{"compound": "breakdown of Ru(CO)5 already adsorbed on ruthenium (0001) into Ru(CO)4* and CO*", "method": "harmonic transition-state theory on RPBE//rev-vdW-DF2", "remark": "it probably has a faster way to split; a reactant or product has no intact minimum", "log10 of the backward rate constant in site⁻¹ s⁻¹ at 300 °C and unit coverages": 9.1}
{"compound": "O vacancy near the interface of HfO2/SiO2 on Si(001)", "system": "Hf-coordinated site (CN = 3) in a-HfO2, d = 4.5 Å from interface 2, the first SiO2/HfO2 junction", "method": "TASK", "remark": "one site in one model; one charge is only metastable; the glass itself may hold the carrier; a nearby site is lower; a lower state of another sort isn't counted; not converged with the cell's size; a lower structure may be missing; the same calculation in HSE06 missed its lab check", "trap energy ET − EV for the +2/+1 transition, referenced to the Si valence band [eV]": 1.37}